Formula, Symmetry, System, Functional, Result
LaNiPtGa, "R3m, #160", -, DFT-r2SCAN, formation energy -0.80 eV/atom
ReRh2, "Cmcm, #63", at 7.5 GPa, DFT-HSE06, lowest ω_opt(Γ) (< 0 if imaginary) 108.9 cm⁻¹